First-principles data

[LDA] Co2AlGe2 (P-3m1), -2% biaxial strain in the (0001) plane: DOS within ~0.2 eV of EF = 0.340 states/eV per atom, total energy per atom referenced to zero strain = 9.250 meV atom⁻¹, average in-plane stress (tensile positive) = -5.766 GPa
[MACE-MPA-0 (machine-learned potential)] trigonal BaSi2 (P-3m1), -2.25% biaxial strain in the (11-20) plane: total energy per atom referenced to zero strain = 7.272 meV atom⁻¹, average in-plane stress (tensile positive) = -2.049 GPa
[RPA@PBEsol] AlCdIr2 (P4/mmm, #123) (remark: doubtful: it includes the strain energy of another functional's geometry): heat of formation = -0.40 eV atom⁻¹
[GGA-PBEsol] NiSrSO6 (P312, #149): hole conductivity effective mass (directional harmonic mean) = 2.504 m_e, VRH shear modulus G = 62.92 GPa, isotropic Young's modulus in the Voigt–Reuss–Hill (VRH) scheme = 162.1 GPa, second-order elastic constant C11 = 268.8 GPa, second-order elastic constant C12 = 103.1 GPa
[r²SCAN] Cs3Au2Br (Immm), at 3 GPa: min. optical phonon freq. at Γ (imag. as negative) = 14.66 cm⁻¹
[optB88-vdW] ordered Mg0.4Cd0.6Se (R-3m, #166), on the lattice of Mg2Cd3S5: calculated energy band gap = 0.00 eV
[TASK] titanite (calcium titanosilicate) (C2/c, #15): calculated energy band gap = 4.02 eV
[PET-OMat-S (machine-learned potential)] Zn2SnCdTe4 (I-4, #82): min. optical phonon freq. at Γ (imag. as negative) = 44.45 cm⁻¹